First-principles data

- SrSnP2O8 in P-3, neutral Cu in an interstitial position (Cu_i), 36-atom cell, μi = μi(pure element): r²SCAN+D3(BJ)-ATM formation energy 3.68 eV
- Ba5Ga2Sb in Fmmm, neutral Ba vacancy (VBa) (site 1 of 3), 32-atom cell, μi = μi(pure element): GGA-PBEsol formation energy 0.82 eV